{"compound": "As vacancy near the interface of pseudomorphic Al0.25Ga0.75As on GaAs(001)", "system": "0.7 Å from the interface 1 plane, in GaAs, coordinated to 4 Ga", "method": "HSE06", "remark": "one site in one model; the defect moves or rebonds away from this site; this method missed its lab check", "A_iso(69Ga) of the atom with the highest spin population, q = -2 [MHz]": -156.6}
{"compound": "(111)-oriented Si with 100% of its top-layer atoms carrying one OH apiece", "system": "etch step (*Si)3Si(OH) + HF(g) + H2O(g) → (*Si)3SiF + H2O(g) + H2O(g) (HF replacing OH, with H2O as the proton's relay), simulation cell of 1.15 nm²", "method": "RPBE//r2SCAN+rVV10", "remark": "r2SCAN+rVV10 missed its lab check on barriers; a higher saddle may lie on the way", "activation energy from the adsorbed state [eV]": 1.10, "ΔE‡ measured from the separated reactants [eV]": 0.28, "reverse barrier from the adsorbed products [eV]": 1.13, "overall energy barrier (largest increase from any state to a subsequent one, including desorption) [eV]": 1.10}
{"compound": "amorphous indium gallium zinc oxide with an atomic ratio of In:Ga:Zn = 1:4:1", "system": "O atom (bonded to 1 In, 2 Ga and 1 Zn at 1.87 to 2.33 Å), defect-free, melt-quenched sample 8", "method": "HSE06 on r2SCAN geometries", "remark": "such values missed their lab check; a learned potential made the glass; the sign means little, as η is near 1", "oxygen-17 quadrupolar coupling C_Q [MHz]": -3.61}
{"compound": "amorphous In-Ga-Zn oxide (In:Ga:Zn = 1:3:2)", "system": "Ga atom (bonded to 4 O; 3.68 Å from the defect) at an O vacancy with one H 2.5 Å away (charge -1; as H on metal; the missing O was bonded to 2 In, 1 Ga and 1 Zn; the metals nearest to the vacant site are In at 1.8 Å, In at 1.9 Å, Ga at 2.3 Å, Zn at 2.5 Å and Zn at 3.7 Å)", "method": "HSE06 on r2SCAN geometries", "remark": "such values missed their lab check; a learned potential made the glass; metals trap two of the electrons, and in HSE06 such forms are almost never as stable as charge +1", "C_Q(⁷¹Ga) [MHz]": 17.8}
{"compound": "rutile TiO2", "space_group": "P4_2/mnm, no. 136", "system": "Co at the Ti position, charge +1, spin 1, about C1 symmetry, nucleus: O with 3 Ti at 1.87 to 2.01 Å, 2.79 Å from the atom with the most spin", "method": "HSE06", "remark": "this charge is never the stable one", "isotropic ¹⁷O hyperfine constant A_iso [MHz]": -2.00, "¹⁷O anisotropic hfi parameter (A∥ − a)/2 [MHz]": -1.67, "electric quadrupole interaction constant eQV_zz/h of O-17 [MHz]": -1.81, "ηQ": 0.88, "N↑ − N↓ in the atom's Voronoi cell [electrons]": 0.018, "net s-electron spin within the atom's projector augmented-wave sphere [electrons]": 0.001}
{"compound": "solute Si(CH2NH2)(OH)2-OSiH3 in liquid H2O", "system": "unreacted, with the bond to be attacked shown as a dash", "method": "ωB97M-V/SMD//B3LYP-D4", "Wiberg bond index of the Si–O bond to the leaving group": 0.72, "q_IAO(central Si) [e]": 1.85, "partial charge on the leaving oxygen from intrinsic atomic orbital analysis [e]": -1.02, "ε_HOMO [eV]": -9.323, "ε_LUMO (orbital may be diffuse) [eV]": 0.763}
{"compound": "[Ag(NO3)2(H2O)2]- in aqueous media", "system": "roughly seesaw, singlet, ligand bound by 2 O; ligand, in any protonation state: nitrate", "method": "B3LYP-D4/C-PCM with no outer waters", "highest normal-mode frequency (harmonic) [cm^-1]": 3805}
{"compound": "InGaZnO4", "space_group": "P2/m, no. 10", "system": "Re at the Ga position, Ga and Zn ordered in rows, charge +2, spin 1, about Cs symmetry, nucleus: In with 6 O at 2.13 to 2.25 Å, 3.69 Å from the atom with the most spin, mean of 2 alike", "method": "r2SCAN on HSE06 geometries", "remark": "the isotropic part lacks core polarization", "Fermi contact hyperfine parameter a of ¹¹⁵In [MHz]": 42.9, "anisotropic ¹¹⁵In hyperfine interaction constant b (A∥ = a + 2b) [MHz]": 2.18}